Computed values

CCSD(T)//PBE0-D3(BJ) run on gas-phase reaction AlCpI2 → AlCp + I2 (remark: not checked against measurements) finished: 298 K enthalpy of reaction = 306.1 kJ mol⁻¹